Calculated properties

Task: estimate the r2SCAN meta-GGA result for Ru migration by the interstitial mechanism in HfB2 (P6/mmm) (remark: not checked against measurements).
Answer: migration barrier (within the (001) plane) 2.57 eV, upper bound on the migration barrier (in all three dimensions) 3.40 eV, energy of the true interstitial above the lowest form, where it takes a host atom's site 2.14 eV and migration barrier as a true interstitial, never resting on a host atom's site 0.43 eV

Q: What does r2SCAN+rVV10//rev-vdW-DF2 give for RhH* on Al/Rh-terminated RhAl(110) (remark: the same calculation in rev-vdW-DF2 missed its lab check)?
A: The formation energy (against Rh(s) and H2(g)) is 0.50 eV.

Q: What does PBE0-D3(BJ)/SMD//B3LYP-D4 give for the Si-N bond-breaking reaction in wet etching of silicon nitride by aqueous F⁻ (cluster model SiF3-N(SiH3)2) (3 further explicit waters, etchant at 1 mol/L, associative path) (remark: this method missed its lab check; no saddle was found, so a constrained structure stands in for it; in ωB97M-V/SMD it lies below a neighboring minimum, so is no barrier from that side)?
A: The Gibbs energy of the first transition state relative to the separated reactants (Si-F forms, 25 °C) is 36.4 kJ/mol.

Task: estimate the RPBE//rev-vdW-DF2 result for the reaction 3 Ir(Me-amd)(CO)2(g) + 5 SiH4(g) → Ir3Si5(s) + 3 CH3CHNCH3(g) + 3 HCN(g) + 6 CO(g) + 23/2 H2(g) (Me-amd: N,N'-dimethylacetamidinate) (remark: this method missed its lab check, putting depositions too far uphill).
Answer: electronic reaction energy 3.43 eV, reaction free energy with each gas at 1 bar (200 °C) -7.22 eV, reaction free energy with each gas at 1 bar (300 °C) -9.15 eV and reaction free energy with each gas at 1 bar (400 °C) -11.10 eV

Q: What does ωB97M-V//ωB97X-D3(BJ) give for the gas-phase dissociation W(CO)4(PH3)⁻ → W(CO)3(PH3)⁻ + CO (remark: not checked against measurements)?
A: The dissociation energy at 0 K is 2.13 eV.

Q: What does r2SCAN on r2SCAN+rVV10 geometries give for intact adsorbed HexSH on HfO2(-111) (monoclinic, hydroxylated, 2.3 terminal OH nm⁻² + 2.3 bridging OH nm⁻²) (coverage 0.76 per nm²)?
A: The shift of the vacuum level by the adsorbate (relative to the adsorbate-free surface) is -0.46 eV.

Q: What does HSE06 hybrid DFT give for the (V_O + V_O) complex in tetragonal GeO2 (in its lowest form at each charge) (remark: not checked against measurements)?
A: The relaxation volume (charge +2, Fermi level at the valence band top) is 3.9 Å³, the relaxation volume (charge +2, Fermi level at the conduction band bottom) is 20.8 Å³, the slope of the formation energy with tensile biaxial strain in the (001) plane (charge +2, Fermi level at the valence band top) is -220 meV/% and the slope of the formation energy with tensile strain under uniaxial stress along [100] (charge +2, Fermi level at the valence band top) is -60 meV/%.

Task: estimate the transition-state theory on ωB97M-V//r2SCAN+rVV10 result for the reaction O-H* + O-TiCl3* → (O)2TiCl2* + HCl (later ligand exchange; following O-H* + TiCl4 → O-TiCl3* + HCl; the grafted Ti is bonded to one O and two OH of the surface) on hydroxylated α-Al2O3(0001), with 15.3 bridging OH per nm² (1.37 nm² cell) (remark: r2SCAN+rVV10 missed its lab check on barriers; the products lie above the transition state).
Answer: log10 of the rate constant of crossing the barrier in s⁻¹ (100 °C) -1.3, log10 of the rate constant of crossing the barrier in s⁻¹ (200 °C) 1.7, log10 of the rate constant of crossing the barrier in s⁻¹ (300 °C) 3.6 and log10 of the rate constant of crossing the barrier in s⁻¹ (400 °C) 5.0

Task: estimate the RPBE//r2SCAN+rVV10 result for the etch step *Zr + *OH + HI(g) → *Zr-I + H2O(g) (HI turning OH into H2O) on hydroxylated m-ZrO2(-111) (4.5 bridging OH nm⁻²) (1.33 nm² cell) (remark: not checked against measurements).
Answer: adsorption energy before reaction (negative if bound) 0.09 eV, reaction energy (from the separated reactants to the separated products) -0.59 eV, reaction energy (from the separated reactants to the adsorbed products, before desorption) -1.04 eV and desorption energy of the gaseous product 0.45 eV

Task: estimate the DFT (PBEsol) result for 3-atom In cluster on the Ru(0001) surface (lowest form found, unreacted with the surface) (remark: the same calculation in r2SCAN+rVV10 missed its lab check).
Answer: binding energy per atom against isolated adatoms (positive if bound) 0.11 eV, energy to detach one atom as an isolated adatom 0.28 eV and binding energy per atom against free atoms (positive if bound) 3.63 eV

Q: What does HSE06 on r2SCAN geometries give for a primary knock-on aluminum atom in AlN (No. 186) (wurtzite structure, bonded to 4 N, 192-atom cell at 0 K, kicked about 3° off the line of one of its bonds, towards that neighbour, 3° from pointing at a bonded neighbour, 108° from the c axis, on a line that passes 0.1 Å from the N atom 1.9 Å ahead, one trajectory after a recoil of 20.6 eV) (remark: not checked against measurements)?
A: The energy stored in the relaxed damage is 8.50 eV.

Task: estimate the HISS result for a single water molecule incorporated molecularly or as two hydroxyl groups in amorphous indium gallium zinc oxide (In:Ga:Zn = 5:1:3) (at a site beside a void where it rests at charge 0 as two hydroxyls, with O bonded to In at 2.09 Å, In at 2.21 Å, and O bonded to Zn at 2.06 Å, In at 2.16 Å, In at 2.45 Å) (remark: a learned potential made the glass; not checked against measurements, and a related check on crystals missed; one site in one model; includes a lasting rearrangement of the glass).
Answer: energy as two hydroxyls less that as the whole molecule -1.22 eV